{"formula": "Pd2NiSn", "sg": "P4/mmm", "xc": "GAM", "lowest optical phonon at the zone centre (negative if imaginary) [cm⁻¹]": 132.5}
{"formula": "C₄₂F₂₈", "sg": "P1̄, triclinic", "xc": "rVV10", "lowest optical phonon at the zone centre (negative if imaginary) [cm⁻¹]": 27.53}